Calculations on CdZnSeTe [P3m1] with HSE06 hybrid DFT yield a calculated lowest direct bandgap of 0.968 eV. Calculations on RbKNaSb [F-43m] with HSE06 hybrid DFT yield a calculated lowest direct bandgap of 1.269 eV and a harmonic mean of the directional hole effective masses of 0.348 mₑ.